Cu2SrSiS4 [I-42m, tetragonal] was studied in PET-OMat-S (machine-learned potential), where its frequency of the lowest Γ-point optical mode (negative values denote imaginary frequencies) equals 52.80 cm^-1.
Pt4Ni3Fe2 [Fmm2, orthorhombic] was studied in EAM (force field), where its Hill shear modulus equals 53.22 GPa, its Young's modulus E in the Hill approximation equals 146.6 GPa, its largest normal-mode wavenumber at the simulation cell's Brillouin-zone center equals 253.5 cm^-1, its Fe5Pt4–Ni5Pt4 mixing energy (I4/mmm endmembers as reference) equals -1.906 meV/atom, its polycrystalline Poisson's ratio ν (Hill average) equals 0.377 and its v_L (polycrystal) equals 4.121 km/s.